Calculated properties

At the r²SCAN level, Eu(HF)(BF4)2F [P21/m] shows a hole mass (along b) of 9.1 m_e.
According to r2SCAN+rVV10, Na1 S1 Sb1 Te1 [R3m] has a hole mass (in the ab plane) of 0.56 m_e and a hole mass (along c) of 1.6 m_e.
At the r2SCAN+rVV10 level, SrCaMnSe3 [Cmcm] shows a hole mass (along c) of 1.8 m_e, a hole mass (along b) of 3.6 m_e and a hole mass (along a) of 15 m_e.
At the r2SCAN+rVV10 level, C9H15GdO12 [Cc] shows a hole mass (along c) of 1.1 m_e.
At the r2SCAN+rVV10 level, Cl8 H2 Na1 Np1 [P-1] shows a hole mass (along b) of 4.8 m_e and a hole mass (normal to the ab plane) of 38 m_e.
According to r2SCAN+rVV10, Bi1 In3 S6 [P2_1/m] has a hole mass (at 5° from the normal to the ab plane) of 1.6 m_e, a hole mass (along b) of 2.5 m_e and a hole mass (at 5° from a) of 2.6 m_e.
At the r²SCAN level, Ce2 O9 P2 [Cmce] shows a hole mass (along b) of 2.9 m_e, a hole mass (along a) of 7.5 m_e and a hole mass (along c) of 12 m_e.
At the r2SCAN+rVV10 level, Ag1 Ba2 N1 [R3m] shows a hole mass (in the ab plane) of 0.69 m_e and a hole mass (along c) of 0.80 m_e.
According to r²SCAN, Ga1 O4 Ta1 [Cmmm] has a hole mass (along a) of 1.7 m_e, a hole mass (along b) of 1.9 m_e and a hole mass (along c) of 1.9 m_e.
According to r²SCAN, Ac1 Bi1 O6 Sr2 [P2_1/c] has a hole mass (at 5° from the normal to the ab plane) of 0.93 m_e, a hole mass (at 5° from a) of 3.8 m_e and a hole mass (along b) of 3.9 m_e.
At the r²SCAN level, CsCuRuF6 [C2/c] shows a hole mass (at 6° from the normal to the bc plane) of 3.1 m_e, a hole mass (along b) of 8.1 m_e and a hole mass (at 6° from c) of 17 m_e.
At the r2SCAN+rVV10 level, I6 Pb1 Sn2 [R-3m] shows a hole mass (in the ab plane) of 2.8 m_e and a hole mass (along c) of 2.3 m_e.